DFT results

vdW-DF-cx gives scandium indium aluminum nitride (ScInAlN$_{3}$) [P3m1] a theoretical E$_{gap}$ of 1.6 eV.
HISS gives Ti3MoCN [Imm2] a theoretical E$_{gap}$ of 0.0 eV.